Computed values

At the r2SCAN level, Y3AuZn in No. 63 shows a cell volume per atom of 25 Å³ per atom.
At the r2SCAN level, CaLaNiAu in Amm2 shows an unscreened Drude plasma frequency ħω_p of 3.80 eV, an unscreened plasma energy (minimum over polarisation directions) of 2.99 eV, a first (lowest) plasmon energy of 8.98 eV, a plasmonic quality factor −ε_1/ε_2 at 633 nm of 0.28, an absorptance averaged over the solar spectrum in the opaque limit of 40 % and a visible light transmittance of a 10 nm film of 30 %.
At the r2SCAN level, Sc2ZrRh3 in P4/mmm shows a K_0 of 142 GPa.
According to r2SCAN, chromium diboride (CrB2) in No. 194 has a real permittivity ε′ at 633 nm of 6.1 and an ε_2 at 633 nm of 14.